Task: estimate the SOGGA result for a (110) slab of orthorhombic CuPt2Co2 (space group Imm2, No. 44) (t_film = 6.4 Å).
Answer: net spin moment 0.9 μ_B/atom

Q: What does HSE06+D3(BJ) give for As substituting for S (site 2 of 4) in NbW3S4Te4 (space group Pm) (1 in 8) (remark: doubtful: the cell isn't fully relaxed)?
A: The N(E) within ~0.4 eV of EF is 0.289 states/eV per atom.

Task: estimate the DFT-r2SCAN result for Au3In2Sb2 (space group P-1).
Answer: V/N 24 Å3/atom

Q: What does PET-OMat-S (machine-learned potential) give for trigonal Ag2Ni3Co5 (space group P3m1, No. 156)?
A: The VRH shear modulus G is 62.57 GPa, the E_VRH is 166.3 GPa, the C11 is 277.2 GPa, the C12 is 140.0 GPa, the C13 is 88.79 GPa and the C33 is 274.6 GPa.

Task: estimate the DFT (LDA) result for a Va_{Ga}^{0} center (site 2 of 8) in triclinic ordered GaP0.875As0.125 (space group P1, No. 1) (vs. pure elements, 32 atoms/cell) (remark: doubtful: it includes the strain energy of another functional's geometry).
Answer: E_f 4.4 eV

Task: estimate the DFT-HSE06 result for AgAlSiTe4 (space group I-4).
Answer: formation energy from the elements -0.3 eV atom⁻¹

Q: What does DFT-r2SCAN give for a Te_{P} center in chalcopyrite cadmium germanium phosphide (1 in every 16 substituted)?
A: The energy of substitution is 1.1 eV.

Task: estimate the DFT-HSE06 result for the (010) surface of InAlS2 (space group Ima2) (9.0 Å film).
Answer: theoretical VBM–CBM gap 3.1 eV

Task: estimate the DFT-HSE06 result for tetragonal Al3Fe4Si (space group P4/mmm, No. 123).
Answer: theoretical VBM–CBM gap 0.0 eV

Task: estimate the MACE-MPA-0 (machine-learned potential) result for neutral vanadium on the Mo site in cubic CrMoV2 (space group Fm-3m, No. 225) (vs. pure elements, 32 atoms/cell).
Answer: E_f 0.1 eV

Task: estimate the MACE-MPA-0 (machine-learned potential) result for a (11-20) slab of trigonal AgIr2Mg6 (space group P-3m1, No. 164) (t_film = 6.8 Å).
Answer: γ_surf 1.0 J/m^2

Q: What does DFT (LDA) give for the (11-20) surface of Rb2LiIrH6 (space group P-3m1) (5.9 Å film)?
A: The ionization energy is 3.9 eV.

Task: estimate the BEEF-vdW result for a Zn_{Pd} center in monoclinic Au6PdTi (space group C2/m, No. 12) (1 in every 4 substituted).
Answer: N(E) within ~0.4 eV of EF 0.579 states/eV per atom

Q: What does WC give for a neutral Ir vacancy (next to 8 Ir and 4 Rh) in Ir3Rh2 (space group I4/mmm) (25-atom cell)?
A: The N(E) within ~0.4 eV of EF is 1.127 states/eV per atom.

Task: estimate the HISS result for In substituting for Nb in CeNbO4 (space group C2/c) (1 in 4).
Answer: net spin magnetic moment per cell 2 μ_B and largest local magnetic moment (spin contribution) 0.711 μ_B

Q: What does DFT-r2SCAN give for Ni substituting for Cu in PdCuF6 (space group R-3) (1 in 4)?
A: The N(E) within ~0.4 eV of EF is 0.224 states/eV per atom, the spin polarization near the Fermi level is -99.80 %, the net spin magnetic moment per cell is 5 μ_B and the largest local magnetic moment (spin contribution) is 1.716 μ_B.